Within SevenNet-l3i5 (machine-learned potential), monoclinic BaBiO3 (C2/m, monoclinic) is found to have an energy of formation of -1.8 eV/atom. Within r2SCAN, BiSb3Se2Te4 (Cm) (remark: doubtful: it includes the strain energy of another functional's geometry) is found to have an energy of formation of -0.2 eV/atom.